DFT results

formula  symmetry  method  remark  result  experimental value
chalcopyrite silver aluminum diselenide  I-42d, No. 122  DFT-r2SCAN  -  a-axis lattice constant 5.997 angstrom; c-axis length 10.93 angstrom; ρ_calc 4.947 g/cm³; ⟨dNN⟩ 2.462 angstrom; Ag–neighbour distance averaged over the 4 closest atoms 2.663 angstrom  a = 5.96, c = 10.74 Å (chalcopyrite), density = 5.07 g/cm³ (chalcopyrite, X-ray)
N2 O2 S3  C2/c, No. 15  DFT-PBEsol  doubtful: it includes the strain energy of another functional's geometry  formation energy from the elements -0.22 eV per atom  -
Ca3 F8 Mg1  Immm, No. 71  SevenNet-l3i5+D3(BJ) (machine-learned potential)  -  mean atomic volume 14.7 A^3/atom  -
In1 N2 Sc1  P-4m2, No. 115  DFT-PBEsol  -  lowest zone-centre optic mode frequency (negative when imaginary) 159.7 1/cm; average electronic part of the relative permittivity 6.874; polarization-averaged long-wavelength refractive index 2.622  -